DFT results

Crystal  System  Theory  Remark  Electron barrier [eV]  Hole barrier [eV]
Ge_Si at the Er3Si5(0001)/Si(111) interface  1.3·10¹⁴ at./cm²  r2SCAN  an idealized interface; this method failed its lab check  0.09  0.69
Ti2AlN(0001)/boron subarsenide (01-12) stack  -  r2SCAN+rVV10 with HSE06 band edges  this method failed a lab check: a barrier's change between two metals on one substrate  1.11  2.28
Pt3Sn/N-terminated diamond(001) interface  -  r2SCAN with HSE06 band edges  this method failed its lab check  3.26  2.03
Si-site P at the interface of TiSi2(311) (C54 structure) with silicon (111)  1.3·10¹⁴ at./cm²  HSE06  an idealized interface; the same calculation in r2SCAN failed its lab check  0.36  0.79